DFT results

CaMn₂O₁₂Sr₃Ti₂ (space group No. 35) by r2SCAN+U => mean Bader basin volume (Sr) 15.0 Å³, mean Bader basin volume (Ca) 12.0 Å³, mean Bader basin volume (Mn) 6.5 Å³, mean Bader basin volume (Ti) 6.5 Å³, mean Bader basin volume (O) 12.0 Å³
CoNiP₂Ti₄ (space group No. 6) by DFT-r2SCAN => volume 13.8 Å³/atom
Pb3Zn3V2PoO14 (space group P321) by DFT-r2SCAN => mean Bader basin volume (Pb) 23.1 Å³, mean Bader basin volume (Zn) 10.2 Å³, mean Bader basin volume (V) 7.6 Å³, mean Bader basin volume (Po) 11.7 Å³, mean Bader basin volume (O) 15.2 Å³
Al₃CrGe₂Zr₃ (space group No. 189) by DFT-r2SCAN => net magnetic moment 0.00 μB/atom
CaPb (space group No. 123) by DFT-r2SCAN => reflectance (450 nm) 36 %, reflectance (550 nm) 65 %, reflectance (633 nm) 73 %, reflectance (650 nm) 73 %
RbCdIrCl6 (space group P312) by DFT-HSE06 => calculated least direct gap 3.88 eV, calculated band gap with spin-orbit coupling 3.67 eV, calculated least direct gap with spin-orbit coupling 3.67 eV
InTl₄Y₅ (space group No. 123) by DFT-r2SCAN => mean Bader basin volume (Y) 18.6 Å³, mean Bader basin volume (Tl) 35.5 Å³, mean Bader basin volume (In) 34.8 Å³
karrooite (MgO₅Ti₂) (space group No. 63) by DFT-r2SCAN => gap slope with pressure 8.5 meV/GPa, calculated gap slope with log volume -1.49 eV, calculated least direct gap slope with log volume -1.64 eV, hydrostatic bulk modulus 176 GPa; vs measured: bulk modulus = 165 GPa (karrooite (pseudobrookite type), ordered cations, K' fixed at 4, high-pressure X-ray diffraction)